PET-OMAD-S (machine-learned potential) predicts that Cu3NbSe3Te (space group R3m) (remark: without LO-TO splitting) has a highest optical phonon frequency at Γ of 304 cm-1.